Ag1 In1 Sn1 in R3m, (11-20)-oriented surface, slab thickness = 8.4 Å / HSE06 hybrid DFT / vacuum work function 4.08 eV